| crystal | case | method | remark | transition-state energy (relative to the separated reactants) [eV] | activation barrier (from the adsorbed state) [eV] | shift of the transition-state energy by the inhibitor (inhibited less uninhibited surface, each at its best site) [eV] | reaction energy (from the separated reactants to the adsorbed products) [eV] | reaction energy (from the separated reactants to the separated products) [eV] |
|---|---|---|---|---|---|---|---|---|
| a-HfO2 (6.7 OH/nm²) | reaction O-H* + GaMe3 → O-GaMe2* + CH4 (GaMe3 = trimethylgallium) at a full inhibitor layer of (dimethylamino)trimethylsilane (bound by SiMe3(NMe2) + H* → SiC3H9* + C2H7N; 2.5 per nm²), 1.19 nm² cell | ωB97M-V//r²SCAN+rVV10 | not checked against measurements; one patch of a glass that a learned potential made | -0.11 | 0.79 | 0.26 | -1.72 | -1.64 |